- LaYC2I2 (space group Cm), two-dimensional structure, 2-layer slab: PBE+D3(BJ) density of states within about 0.2 eV of the Fermi level 0.295 states/eV per atom
- (11-20) CrNbC2 surface (space group P-6m2), slab thickness = 4.4 Å: PBE (remark: doubtful) density of states within about 0.2 eV of the Fermi level 1.172 states/eV per atom
- Hf2SSe2Te (space group Pm), two-dimensional structure, 2-layer slab: LDA (remark: doubtful) density of states within about 0.2 eV of the Fermi level 0.102 states/eV per atom
- (010) Hf2Ti7 surface (space group Amm2), slab thickness = 6.8 Å: LDA density of states within about 0.2 eV of the Fermi level 1.955 states/eV per atom
- vanadium(IV) oxide(R): PBEsol density of states within about 0.2 eV of the Fermi level 0.523 states/eV per atom, spin polarisation near the Fermi level 93.26 %, largest spin moment on one atom 1.047 μB
- (001) Nb4AlTe8 surface (space group F-43m), slab thickness = 11.2 Å: revPBE density of states within about 0.2 eV of the Fermi level 0.478 states/eV per atom
- (10-10) LaNiZn surface (space group P-62m), slab thickness = 6.2 Å: PBEsol density of states within about 0.2 eV of the Fermi level 0.901 states/eV per atom
- (11-20) NiPt surface (space group P-6m2), slab thickness = 5.4 Å: PBEsol density of states within about 0.2 eV of the Fermi level 1.844 states/eV per atom, spin polarisation near the Fermi level -61.92 %, largest spin moment on one atom 0.854 μB
- Ti2MoAl (space group Fm-3m), (110) surface, 8.9 Å film: PW91 density of states within about 0.2 eV of the Fermi level 1.022 states/eV per atom
- NbTaC (space group P3m1), (11-20) surface, 7.8 Å film: PBE density of states within about 0.2 eV of the Fermi level 0.635 states/eV per atom
- (010) Ti5VC6 surface (space group C2/m), slab thickness = 4.5 Å: r2SCAN density of states within about 0.2 eV of the Fermi level 0.480 states/eV per atom
- Ag (metallic silver), slab cut parallel to the (111) plane, t ≈ 9 Å, outermost Ag atoms replaced with Pd: LDA density of states within about 0.2 eV of the Fermi level 0.542 states/eV per atom
- (0001) hexagonal close-packed iridium surface, slab thickness = 15.6 Å: PBE density of states within about 0.2 eV of the Fermi level 1.302 states/eV per atom
- (001) CoCu2 surface (space group I4/mmm), slab thickness = 5.6 Å: PBE density of states within about 0.2 eV of the Fermi level 0.877 states/eV per atom, spin polarisation near the Fermi level -59.25 %, largest spin moment on one atom 1.678 μB
- B20 NiSi (space group P213), (001) surface, 11.2 Å film: r2SCAN density of states within about 0.2 eV of the Fermi level 0.313 states/eV per atom
- ordered Ta0.5Nb0.5C (space group P-6m2): PBEsol density of states within about 0.2 eV of the Fermi level 0.810 states/eV per atom, mean Fermi velocity 3.403 10⁵ m/s, shear modulus (Hill average) 127.1 GPa, Young's modulus (Hill average) 334.3 GPa, elastic constant C11 508.9 GPa, elastic constant C12 188.1 GPa
- (11-20) Li4MgHg2Ge surface (space group R3m), slab thickness = 6.8 Å: r2SCAN+SOC (remark: doubtful) density of states within about 0.2 eV of the Fermi level 0.368 states/eV per atom
- Hf2PtCu (space group P4/mmm), (110) surface, 9.4 Å film: r2SCAN density of states within about 0.2 eV of the Fermi level 0.866 states/eV per atom
- (001) KFeSe2 surface (space group C2/c), slab thickness = 7.8 Å: LDA (remark: not the ground state) density of states within about 0.2 eV of the Fermi level 0.822 states/eV per atom, spin polarisation near the Fermi level -53.63 %, largest spin moment on one atom 2.162 μB
- HfTe2 (hafnium(IV) telluride) (space group P-3m1), two-dimensional structure, 3-layer slab: LDA (VWN) density of states within about 0.2 eV of the Fermi level 0.289 states/eV per atom
- NaTl-type LiZn (space group Fd-3m), (111) surface, 3.6 Å film: PBE density of states within about 0.2 eV of the Fermi level 0.505 states/eV per atom
- (110) Ir4ZnAlB4 surface (space group C2/m), slab thickness = 11.3 Å: PBEsol density of states within about 0.2 eV of the Fermi level 0.490 states/eV per atom
- (110) LaNiSi surface (space group I41md), slab thickness = 7.3 Å: PBEsol density of states within about 0.2 eV of the Fermi level 0.667 states/eV per atom
- W4GaS8 (space group F-43m), (001) surface, 9.8 Å film: PBE density of states within about 0.2 eV of the Fermi level 0.359 states/eV per atom
- (101) YB2C2 surface (space group P4/mbm), slab thickness = 7.3 Å: r2SCAN density of states within about 0.2 eV of the Fermi level 0.236 states/eV per atom
- (110) CsCl-type iron monoaluminide surface, slab thickness = 8.2 Å: r2SCAN density of states within about 0.2 eV of the Fermi level 0.647 states/eV per atom, spin polarisation near the Fermi level -35.14 %, largest spin moment on one atom 2.621 μB
- (10-10) Ta2Nb2BC surface (space group P-3m1), slab thickness = 10.8 Å: LDA density of states within about 0.2 eV of the Fermi level 0.722 states/eV per atom
- hcp Cu (space group P63/mmc), (0001) surface, 14.9 Å film: PBE density of states within about 0.2 eV of the Fermi level 0.349 states/eV per atom
- (11-20) PdPtSbSn surface (space group P3m1), slab thickness = 4.1 Å: PBE density of states within about 0.2 eV of the Fermi level 0.300 states/eV per atom
- (110) CsCl-type LiHg surface, slab thickness = 9.2 Å: WC density of states within about 0.2 eV of the Fermi level 0.375 states/eV per atom
- (11-20) RuRh surface (space group R-3m), slab thickness = 6.7 Å: r2SCAN density of states within about 0.2 eV of the Fermi level 1.463 states/eV per atom
- CrNiTe2 (space group P-3m1): PBE density of states within about 0.2 eV of the Fermi level 0.697 states/eV per atom, mean Fermi velocity 3.739 10⁵ m/s, spin polarisation near the Fermi level 32.53 %, largest spin moment on one atom 2.945 μB